1. amorphous indium gallium zinc oxide with an atomic ratio of In:Ga:Zn = 2:1:1, O atom (bonded to 1 Ga and 3 Zn; 2.97 Å from the defect) at an O vacancy (charge +2; the missing O was bonded to 1 In, 2 Ga and 1 Zn; nearest metals In at 1.9 Å, Ga at 2.2 Å, Zn at 2.2 Å, Ga at 2.3 Å and Zn at 2.9 Å): HSE06 on r2SCAN geometries (remark: such values missed their lab check; a learned potential made the glass) NQCC C_Q for ¹⁷O -2.03 MHz
2. reaction Rh(acac)(cod)* → Rh(cyclo[CCH2CH2CHCHCH2CH2CH])(acac)* + H* on Rh(211) precovered with 7.3 CO per nm², 1.78 nm² cell, acac: acetylacetonate, cod: 1,5-cyclooctadiene: harmonic transition-state theory on rev-vdW-DF2 (remark: this method missed its lab check on clean surfaces' barriers; may be too fast, as any rise to the separated fragments isn't counted) 200 °C forward rate constant, log10(k/s⁻¹) 5.4, 300 °C forward rate constant, log10(k/s⁻¹) 6.6, 400 °C forward rate constant, log10(k/s⁻¹) 7.5, log10 of the reactive sticking coefficient at 300 °C, neglecting site blocking by the layer 0.0
3. α-cristobalite SiO2(101) with 4.9 single silanols per nm², Mn atom (in C7H9Mn; bonded to 5 C, and to 2 O of the surface) of the adsorbed product of the step O-H* + Mn(EtCp)2 → O-Mn(EtCp)* + EtCpH, coverage 0.61 per nm²: r2SCAN+rVV10 (remark: the product may have lower forms) smallest bond length d(Mn–C) 2.29 Å, longest Mn-C bond distance 2.42 Å, d_min(Mn_ads–O_surf) 1.93 Å, d_max(Mn–O) to the surface 2.36 Å, vertical distance above the highest heavy atom of the adsorbate-free surface 1.0 Å
4. diamond cubic Si in Fd-3m, Zn on Si's site next to interstitial Cr, charge 0, spin 2, about Cs symmetry, nucleus: Zn with 4 Si at 2.28 to 2.53 Å and 1 Cr at 2.45 Å, part of the defect, 2.45 Å from the atom with the most spin: DD-PBE0 on HSE06 geometries (remark: the isotropic part lacks core polarization) a_iso(⁶⁷Zn) -0.29 MHz, axial hyperfine parameter b(⁶⁷Zn) (where A∥ = a + 2b) -1.32 MHz
5. (-111) facet of monoclinic HfO2 hydroxylated to 2.3 terminal and 2.3 bridging OH sites per nm², band of the Ti-O stretch of O bonded to Hf and Ti (mixed with the bend of OH bonded to two Hf; one mode per cell) at the reacting site after the step O-H* + TiCl4 → O-TiCl3* + HCl, A_cell = 1.3 nm²: r2SCAN+rVV10 (remark: such values missed their lab check in r2SCAN+rVV10; the product may have lower forms) band position (harmonic approximation) 826 cm-1, harmonic wavenumber after deuteration (H → D) 820 cm-1
6. gas-phase N2H4 activation by MoI4 through oxidative addition to yield Mo(NH2)2I4: PBE0-D3(BJ)//ωB97X-D3(BJ) (remark: the same calculation in ωB97M-V missed its lab check on activation energies; a lower saddle may exist) enthalpy of the activated complex at 298 K relative to the separated-reactant asymptote (triplet route, elementary step 1 of 2) -61.6 kJ/mol
7. K atom occupying an Mo site in amorphous MoN, arithmetic mean over sites: PBEsol on r2SCAN geometries (remark: not checked against measurements; a learned potential made the glass; only 1 site gave a value; sites were chosen for an easy hop of the host's atom) attractive interaction energy with a neighbouring Mo vacancy (negative if repulsive) 1.77 eV
8. A-type La2O3, Hf–Sr complex (Hf_La–Sr_La), most stable configuration of each charge state: r2SCAN (remark: not checked against measurements) acceptor ionization energy (1−/0) 4.01 eV, pressure coefficient of ε(0/-1) − EV 16 meV/GPa, pressure coefficient of the (0/-1) transition level relative to the conduction band, as depth below the CBM -14 meV/GPa